DFT results

Q: What does r²SCAN give for an O vacancy capturing one H in amorphous In-Ga-O (In:Ga = 1:2) (site average) (remark: a learned potential made the glass; not checked against measurements)?
A: The lowest single-hop barrier (charge +1, H moves among the metals) is 1.37 eV and the lowest single-hop barrier (charge +1, from H on metal to a hydroxyl) is 1.22 eV.